DFT results

When NbNi2Ir [Pmmn] is calculated with r2SCAN, the principal component of the electric field gradient at the niobium site is 1.55 ×10²¹ V/m², the quadrupole asymmetry parameter for niobium is 0.95, the magnitude of the Nb quadrupole coupling constant is 12.0 MHz, the highest NQR transition frequency for Nb is 1.85 MHz, the principal component of the electric field gradient at the nickel site is -0.37 ×10²¹ V/m² and the quadrupole asymmetry parameter for nickel is 0.64.
When MgOSc₂ [No. 160] is calculated with r2SCAN, the principal component of the electric field gradient at the magnesium site is -1.82 ×10²¹ V/m², the quadrupole asymmetry parameter for magnesium is 0.00, the magnitude of the Mg quadrupole coupling constant is 8.76 MHz, the highest NQR transition frequency for Mg is 2.63 MHz, the principal component of the electric field gradient at the oxygen site is -1.10 ×10²¹ V/m² and the quadrupole asymmetry parameter for oxygen is 0.00.
We ran r2SCAN on La2Zr3Sn4 [P21/c] and found that its principal component of the electric field gradient at the lanthanum site is 4.94 ×10²¹ V/m², its quadrupole asymmetry parameter for lanthanum is 0.54, its magnitude of the La quadrupole coupling constant is 24.6 MHz and its highest NQR transition frequency for La is 5.12 MHz.
When Mn₃Si₂V₃ [No. 155] is calculated with r2SCAN, the principal component of the electric field gradient at the vanadium site is 0.95 ×10²¹ V/m², the quadrupole asymmetry parameter for vanadium is 0.76, the magnitude of the V quadrupole coupling constant is 1.20 MHz, the highest NQR transition frequency for V is 0.241 MHz, the principal component of the electric field gradient at the manganese site is 1.37 ×10²¹ V/m² and the quadrupole asymmetry parameter for manganese is 0.04.
When GeKNdS₄ [No. 4] is calculated with r2SCAN+rVV10, the principal component of the electric field gradient at the potassium site is 0.83 ×10²¹ V/m², the quadrupole asymmetry parameter for potassium is 0.23, the magnitude of the K quadrupole coupling constant is 1.21 MHz, the highest NQR transition frequency for K is 0.610 MHz, the principal component of the electric field gradient at the germanium site is -3.03 ×10²¹ V/m² and the quadrupole asymmetry parameter for germanium is 0.56.
When MgZnSe2 [I-42d] is calculated with r2SCAN+rVV10, the principal component of the electric field gradient at the magnesium site is 0.196 ×10²¹ V/m², the quadrupole asymmetry parameter for magnesium is 0.00, the magnitude of the Mg quadrupole coupling constant is 0.944 MHz, the highest NQR transition frequency for Mg is 0.283 MHz, the principal component of the electric field gradient at the zinc site is -0.31 ×10²¹ V/m² and the quadrupole asymmetry parameter for zinc is 0.00.
When AgGaLa₄O [No. 63] is calculated with r2SCAN, the principal component of the electric field gradient at the silver site is 18.1 ×10²¹ V/m², the quadrupole asymmetry parameter for silver is 0.02, the principal component of the electric field gradient at the gallium site is 0.23 ×10²¹ V/m², the quadrupole asymmetry parameter for gallium is 0.38, the magnitude of the Ga quadrupole coupling constant is 0.953 MHz and the highest NQR transition frequency for Ga is 0.488 MHz.
When Al₄CuNi₃ [No. 123] is calculated with r2SCAN, the principal component of the electric field gradient at the copper site is -0.42 ×10²¹ V/m², the quadrupole asymmetry parameter for copper is 0.00, the magnitude of the Cu quadrupole coupling constant is 2.25 MHz and the highest NQR transition frequency for Cu is 1.12 MHz.
We ran r2SCAN on LaPdPt₄ [No. 187] and found that its principal component of the electric field gradient at the lanthanum site is 12.0 ×10²¹ V/m², its quadrupole asymmetry parameter for lanthanum is 0.00, its magnitude of the La quadrupole coupling constant is 59.6 MHz, its highest NQR transition frequency for La is 12.8 MHz, its principal component of the electric field gradient at the palladium site is -7.55 ×10²¹ V/m² and its quadrupole asymmetry parameter for palladium is 0.00.
When C₉H₁₉O₅P [No. 2] is calculated with r2SCAN+rVV10, the principal component of the electric field gradient at the phosphorus site is 3.84 ×10²¹ V/m² and the quadrupole asymmetry parameter for phosphorus is 0.10.
When Co₂Fe₃O₂₄P₆W [No. 146] is calculated with r2SCAN+U, the principal component of the electric field gradient at the tungsten site is -34.5 ×10²¹ V/m² and the quadrupole asymmetry parameter for tungsten is 0.06.
When AgCuSbO4 [Imma] is calculated with r2SCAN+U, the principal component of the electric field gradient at the antimony site is 9.53 ×10²¹ V/m², the quadrupole asymmetry parameter for antimony is 0.70, the magnitude of the Sb quadrupole coupling constant is 125 MHz and the highest NQR transition frequency for Sb is 34.8 MHz.